formula & space group & system & method & result \\
\hline
ordered InSe₀.₅S₀.₅ & R3m, No. 160 & +3.38% [11̄00]/[0001] shear strain & DFT-LDA & energy relative to the unstrained cell 1.512 meV/atom; shear stress 0.561 GPa \\
pyrite-type MgTe2 & Pa-3 & -1.5% biaxial strain in the (111) plane & DFT (r2SCAN) & energy relative to the unstrained cell 3.816 meV/atom; mean in-plane stress, positive in tension -1.388 GPa \\
ScIn2GaO6 & R3 & -2.4% uniaxial strain along [11-20], other dimensions held & MACE-MPA-0+D3(BJ) (machine-learned potential) & energy relative to the unstrained cell 6.270 meV/atom; uniaxial stress, positive in tension -7.180 GPa \\
hcp nickel & P6₃/mmc, No. 194 & (0001) biaxial strain, ε = -1.5% & PET-OMat-S (machine-learned potential) & energy relative to the unstrained cell 6.366 meV/atom; mean in-plane stress, positive in tension -6.428 GPa \\
rock-salt TiN & Fm-3m & +1.5% uniaxial strain along [111], other dimensions held & MEAM (force field) & energy relative to the unstrained cell 3.135 meV/atom; uniaxial stress, positive in tension 6.962 GPa \\
N₅NbTi₄ & C2/m, No. 12 & uniaxially strained by +1% along [100] & PET-OMAD-S (machine-learned potential) & energy relative to the unstrained cell 0.896 meV/atom; uniaxial stress, positive in tension 2.980 GPa \\
AlGa₂In₃N₆ & P31m, No. 157 & uniaxially strained by -1.5% along [0001] & GFN1-xTB (tight binding) & energy relative to the unstrained cell 1.349 meV/atom; uniaxial stress, positive in tension -1.911 GPa \\
HfPtS₄ & P2/m, No. 10 & (100) biaxial strain, ε = -1.2% & rev-vdW-DF2 & energy relative to the unstrained cell 2.882 meV/atom; mean in-plane stress, positive in tension -1.790 GPa \\
In2GaAs2Sb & P3m1 & +5.4% shear strain between [1-100] and [0001] & PET-OMAD-S (machine-learned potential) & energy relative to the unstrained cell 5.004 meV/atom; shear stress 1.014 GPa \\
ordered CdSe₀.₅Te₀.₅ & Cm, No. 8 & (001) biaxial strain, ε = -1% & DFT (PBEsol) & energy relative to the unstrained cell 1.760 meV/atom; mean in-plane stress, positive in tension -0.785 GPa \\
trigonal selenium & P3₂21, No. 154 & uniaxially strained by -1.6% along [112̄0] & PBE+D4 & energy relative to the unstrained cell 0.539 meV/atom; uniaxial stress, positive in tension -0.418 GPa \\
RhRu₅ & P3̄m1, No. 164 & (0001) biaxial strain, ε = -2.4% & DFT (PBE) & energy relative to the unstrained cell 34.33 meV/atom; mean in-plane stress, positive in tension -17.25 GPa; density of states within about 0.4 eV of the Fermi level 0.920 states/eV per atom \\